First-principles data

(101) surface of α-cristobalite SiO₂ with 4.9 Q³ silanols/nm², band of the Hf-Cl stretch of Cl bonded to Hf (one mode per cell) at the reacting site before the step O-HfCl2(OH)* + H2O → O-HfCl(OH)2* + HCl (earlier: HfCl4 binds at O-H and loses Cl as HCl, then H2O replaces the grafted group's Cl with OH, releasing HCl), 1.6 nm² cell / PBEsol (remark: not checked against measurements; less sure, as it couples to atoms that were held; rough, from few k-points) / IR intensity per cell summed over both in-plane directions 26 km/mol